1. antifluorite dilithium selenide, +2% [111] uniaxial strain, lateral dimensions fixed: PBE strain energy per atom 1.378 meV/atom, uniaxial stress σ (positive in tension) 1.349 GPa